Computed values

## Ca2PtAu (space group P4/mmm, #123)
optB88-vdW results
mean density of states in a window of roughly ±0.4 eV centred on E_F: 0.436 states/eV per atom

## Sc3O (space group P63/mcm, #193), neutral Sc vacancy, 24-atom supercell
PBEsol results
mean density of states in a window of roughly ±0.4 eV centred on E_F: 1.111 states/eV per atom

## YZr2Pt9 (space group P4/mmm, #123), Hf on the Zr site, sublattice concentration 1/4
r2SCAN+SOC results
mean density of states in a window of roughly ±0.4 eV centred on E_F: 0.365 states/eV per atom

## TaSn2S4Se2, freestanding sheet
r2SCAN results
mean density of states in a window of roughly ±0.4 eV centred on E_F: 0.245 states/eV per atom

## La3Pt7Ag2 (space group C2/m, #12), neutral Pt on the Ag site, 36-atom supercell
r2SCAN results
mean density of states in a window of roughly ±0.4 eV centred on E_F: 0.534 states/eV per atom

## SrPt2Zn4 (space group P42/mnm, #136)
HSE03 results
mean density of states in a window of roughly ±0.4 eV centred on E_F: 0.253 states/eV per atom

## CaYIr2Ga (space group C2, #5), neutral Ga vacancy, 35-atom supercell
r2SCAN results
mean density of states in a window of roughly ±0.4 eV centred on E_F: 0.438 states/eV per atom

## tantalum disilicide (space group P3212, #153), Lu on the Ta site, sublattice concentration 1/9
rev-vdW-DF2 results
mean density of states in a window of roughly ±0.4 eV centred on E_F: 0.267 states/eV per atom

## Zr2Si (space group I4/mcm), Ti substituting for Zr, 1 in 16
mBEEF results
mean density of states in a window of roughly ±0.4 eV centred on E_F: 0.569 states/eV per atom

## MnFeCoPt (space group P4mm), Ni substituting for Mn (next to 1 Co, 8 Fe and 5 Mn), 16.7% Ni
r2SCAN results
mean density of states in a window of roughly ±0.4 eV centred on E_F: 0.683 states/eV per atom
spin polarization near the Fermi level: -29.08 %
net μ_spin per cell: 47.85 μ_B
largest local spin magnetic moment μ_spin: 3.561 μ_B

## Ti2ZrMoSe8, freestanding sheet
PBEsol results
mean density of states in a window of roughly ±0.4 eV centred on E_F: 0.482 states/eV per atom
spin polarization near the Fermi level: 4.06 %
largest local spin magnetic moment μ_spin: 0.486 μ_B

## AgAu2InSb2 (space group P-4m2, #115), neutral In vacancy, 24-atom supercell
r2SCAN results
mean density of states in a window of roughly ±0.4 eV centred on E_F: 0.354 states/eV per atom

## V2Fe2PtNi3 (space group I4mm, #107)
vdW-DF2 results
mean density of states in a window of roughly ±0.4 eV centred on E_F: 0.976 states/eV per atom
spin polarization near the Fermi level: -7.37 %
largest local spin magnetic moment μ_spin: 2.410 μ_B

## YRuIn3 (space group Pm-3m, #221), neutral Y vacancy, 30-atom supercell
r2SCAN+SOC results
mean density of states in a window of roughly ±0.4 eV centred on E_F: 0.476 states/eV per atom

## Ti3Ir4In (space group P4/mmm, #123), Ge on the In site, sublattice concentration 1/4
r2SCAN results
mean density of states in a window of roughly ±0.4 eV centred on E_F: 0.565 states/eV per atom

## Hf6VSb2 (space group P31m, #157), neutral Sb vacancy, 27-atom supercell
HSE06 results
mean density of states in a window of roughly ±0.4 eV centred on E_F: 0.616 states/eV per atom